Computed values

gas-phase reaction AsMe2(SMe) → AsMe2 + SMe / a collision-limit estimate on r2SCAN-D4//PBE0-D3(BJ) (remark: not checked against measurements) / common logarithm of an upper bound on the high-pressure-limit rate constant in s⁻¹ at 200 °C: -9.0 / common logarithm of an upper bound on the high-pressure-limit rate constant in s⁻¹ at 300 °C: -4.3 / common logarithm of an upper bound on the high-pressure-limit rate constant in s⁻¹ at 400 °C: -1.0
In-Ga-Zn oxide (amorphous, 1:4:1 metal atomic ratio), H atom (of a hydroxyl; nearest O at 0.970 and 2.44 Å; its O has Ga at 1.94 Å (which has 4 O), Zn at 2.04 Å (4 O)) at interstitial H (charge +1; as a hydroxyl; nearest metals Ga at 2.5 Å, Zn at 2.5 Å, In at 3.0 Å, Ga at 3.4 Å and In at 3.4 Å) / LAK on r2SCAN geometries (remark: such values missed their lab check, which had only other elements; a learned potential made the glass) / ²H quadrupole coupling constant C_Q: 0.289 MHz / asymmetry parameter η of the electric field gradient tensor: 0.03